compound	case	theory	remark	result
the aqueous reaction H3PO4 + H4O7Si4 (SMILES O[Si]12O[SiH]3O[SiH](O[SiH](O3)O1)O2) → H7O11PSi4 (SMILES O=P(O)(O)O[Si]1(O)O[SiH]2O[SiH](O)O[SiH](O2)O1)	undissociated molecules at 1 mol/L in pure water, no explicit solvent	LC-ωPBE-D3(BJ)/SMD//B3LYP-D4	checked against only a few measurements	ΔG_rxn at 25 °C -52.5 kJ/mol
gas-phase formation of CrO2(OOH)Cl and HCl from CrO2Cl2 and H2O2 by protonolysis	-	r2SCAN-D4//ωB97X-D3(BJ)	the same calculation in ωB97M-V missed its lab check on transition metals' reaction enthalpies	ΔH_rxn at 298 K -9.3 kJ/mol
protolysis reaction RuCl4(g) + (CH3)3CNH2(g) → Ru((CH3)3CNH)Cl3(g) + HCl(g)	-	transition-state theory with Eckart tunneling on PW6B95-D3(BJ)//ωB97X-D3(BJ)	the same calculation in ωB97M-V missed its lab check on rates; a ground state's spin is unsure	log10 k at 100 °C (high-pressure limit, k in cm³ molecule⁻¹ s⁻¹) -19.2; log10 k at 200 °C (high-pressure limit, k in cm³ molecule⁻¹ s⁻¹) -18.3; log10 k at 300 °C (high-pressure limit, k in cm³ molecule⁻¹ s⁻¹) -17.7; log10 k at 400 °C (high-pressure limit, k in cm³ molecule⁻¹ s⁻¹) -17.2
amorphous In-Ga-Zn oxide (In:Ga:Zn = 3:1:1)	O atom (bonded to 2 In and 1 Zn; 3.60 Å from the defect) at an O vacancy holding one H (charge -1; as H on metal; the missing O was bonded to 2 In, 1 Ga and 1 Zn; nearest metals Zn at 2.0 Å, Ga at 2.1 Å, In at 2.3 Å, In at 2.5 Å and In at 3.2 Å)	LAK on r2SCAN geometries	such values missed their lab check; a learned potential made the glass; it may ionize in a larger cell; metals trap two of the electrons, and in HSE06 such forms are almost never as stable as charge +1; the sign means little, as η is near 1	electric quadrupole coupling constant C_Q of the O-17 nucleus -2.14 MHz
monoclinic Ga2O3	In incorporated on the Ga sublattice adjacent to a Ga vacancy, charge -1, spin 1, on the Ga site with 4 O at a mean 1.84 Å and the Ga site with 6 O at a mean 2.00 Å, about Cs symmetry, nucleus: Ga with 6 O at 1.91 to 2.09 Å, 1.98 Å from the atom with the most spin, mean of 2 alike	DFT-HSE06	-	⁶⁹Ga quadrupolar coupling constant CQ 12.3 MHz; EFG asymmetry (Vxx − Vyy)/Vzz 0.18; integrated spin magnetization in the atom's Voronoi volume -0.006 electrons; s contribution to the site's PAW-sphere spin magnetisation -0.005 electrons; site-projected net spin of p character (PAW sphere) -0.007 electrons; d-projected spin magnetization within the atom's PAW sphere 0.002 electrons
amorphous In-Ga-O with In:Ga = 1:5	Ga atom (bonded to 4 O; 3.84 Å from the defect) at an O vacancy holding one H (charge -1; as H on metal; the missing O was bonded to 3 Ga; nearest metals Ga at 2.0 Å, Ga at 2.2 Å, Ga at 2.2 Å, Ga at 3.4 Å and In at 3.5 Å)	LAK on r2SCAN geometries	such values missed their lab check; a learned potential made the glass; it may ionize in a larger cell; metals trap two of the electrons, and in HSE06 such forms are almost never as stable as charge +1; the sign means little, as η is near 1	C_Q (e²qQ/h) of ⁷¹Ga 13.9 MHz
reaction MoO2Cl2(g) + 5 SiH2I2(g) → MoSi2(s) + SiCl2(g) + 2 SiO(g) + 5/2 H2(g) + 5 HI(g) + 5 I(g)	-	CCSD(T) with measured sublimation enthalpies and rev-vdW-DF2's formation energy of the solid	-	enthalpy of reaction at 298 K 11.82 eV
CH3CH(CH3)OH adsorbed on Ru(0001) with a precoverage of 5.9 CH3 nm⁻²	1.02 nm² cell	rev-vdW-DF2	-	Bader charge on the adsorbate (net) -0.02 e; adsorption-induced work function change -0.19 eV; highest harmonic vibrational frequency of the adsorbate 3376 1/cm
OH-covered a-SiO2 with 4.1 OH sites per nm²	reaction O-H* + O-Al(OiPr)2* → (O)2Al(OiPr)* + iPrOH (later ligand exchange; following O-H* + Al(OiPr)3 → O-Al(OiPr)2* + iPrOH; the grafted Al is bonded to one O and one OH of the surface), 1.45 nm² cell	HSE06-D3(BJ)//r2SCAN+rVV10	r2SCAN+rVV10 missed its lab check on barriers; one patch of a glass that a learned potential made	activation energy 0.11 eV; activation barrier for the reverse reaction, starting from the adsorbed products 0.30 eV; overall barrier for reaction and desorption, taken as the largest uphill energy difference from any earlier to any later state 1.91 eV
bare Rh(111)	ordered monolayer of the phosphonic acid C11H25O4P (R-PO(OH)2 → RPO3H* + ½ H2, R = 11-hydroxyundecyl), 3.22 molecules per nm², 1 per cell	rev-vdW-DF2	this kind of calculation missed its lab check	monolayer thickness (top atom of the uncoated surface to top atom of the molecules, excluding H) 12.0 Å
a single Sn adatom on Si(111), with one H on each top Si atom	-	transition-state theory on rev-vdW-DF2 with r2SCAN+rVV10's prefactor	the same calculation in r2SCAN+rVV10 missed its lab check on barriers; it has partly or wholly broken a bond of the surface; assumes that the spin changes freely along the path	hopping rate per path in the easiest direction at 25 °C 0.0031 s⁻¹; hopping rate per path in the easiest direction at 100 °C 3.6 s⁻¹; hopping rate per path in the easiest direction at 250 °C 11000 s⁻¹; hopping rate per path in the easiest direction at 400 °C 980000 s⁻¹
Ru(EtCp)2 adsorbed on amorphous HfO2 with 6.7 F per nm²	coverage 0.84 per nm², intact	r2SCAN+rVV10	not checked against measurements; one small patch, and a learned potential made the glass; the surface is metastable, as it has a lower form	adsorbate binding energy Eb (more negative = stronger binding) -1.44 eV